{"formula": "polar orthorhombic ZrO2 (space group 29) with a cation-site Ce fraction of 12.5%", "case": "film constrained in plane to the (111) net of the polar phase, biaxially strained by -2%, own lowest-energy orientation, alloy modeled by one Zr28Ce4O64 SQS", "xc": "r2SCAN+rVV10", "mean Bader charge of Ce [e]": 2.41, "mean Bader charge of Zr [e]": 2.69, "mean Bader charge of O [e]": -1.33}